Computed values

Q: What does HSE06+rVV10 on r2SCAN+rVV10 geometries give for single Cu atom on freestanding 1T-PtSe₂ monolayer with one Se vacancy in the top Se layer (remark: the same calculation in r2SCAN+rVV10 missed its lab check)?
A: The binding energy (at its deepest site, against the free atom, positive if bound) is 3.33 eV and the energy relative to an adatom on the pristine sheet (at its deepest site) is -1.62 eV.

Task: estimate the r2SCAN on r2SCAN+rVV10 geometries result for a Si atom (bonded to H and 3 Cl, and to O of the surface) of intact adsorbed SiHCl3 on pristine α-Al₂O₃(0001) (surface coverage 0.73 nm⁻²) (remark: at best metastable, as a reacted form is lower; a bond of the surface opens).
Answer: Bader charge of Si (ground state) 2.93 e, Bader charge of Si (with the core hole, counting its charge) 2.37 e and adsorbate's gain of Bader electrons with the core hole (which overstates the charge transfer) 0.31

Task: estimate the r2SCAN+rVV10 result for an isolated Mn adatom on clean β-Mo₂N(001) (remark: this method missed its lab check on metal adatoms; the slab's magnetism may be an artefact).
Answer: adsorption energy from the free atom (negative if bound) -2.849 eV

Q: What does transition-state theory on rev-vdW-DF2//r2SCAN+rVV10 (no better than guessing on published processes) give for the initial uptake of trimethylaluminium after the inhibitor aniline (100 Pa; a full layer wherever it stays) on clean (0001) surface of ruthenium in comparison with amorphous Al₂O₃ bearing 7.2 OH per square nanometer (precursor supplied at 10 Pa) (remark: this method missed its lab check on sticking probabilities; first steps on ideal surfaces, not a film's selectivity; one patch of a glass that a learned potential made; the slab has a lower form; this approach missed its lab check on selectivity; uptake on Ru(0001) may be too high)?
A: The log10 of the uptake rate on Ru(0001) over that on Al2O3 (150 °C) is 0.0, the log10 of the uptake rate on Ru(0001) over that on Al2O3 (250 °C) is 0.0 and the log10 of the uptake rate on Ru(0001) over that on Al2O3 (350 °C) is 0.0.